Computed values

Task: estimate the AM05 result for AgLiBa$_2$P$_2$ (space group C2/m, monoclinic) (remark: doubtful: it includes the strain energy of another functional's geometry).
Answer: energy of mixing from BaAgP and BaLiP in the P63/mmc structure -0.328 meV/atom

Task: estimate the AM05 result for AgLi$_3$Ba$_4$P$_4$ (space group Imm2, orthorhombic) (remark: doubtful: it includes the strain energy of another functional's geometry).
Answer: energy of mixing from BaAgP and BaLiP in the P63/mmc structure -0.178 meV/atom